DFT results

1. Cs2CuMnI3Cl3 in Fmm2: DFT-HSE06 calculated band gap 0.97 eV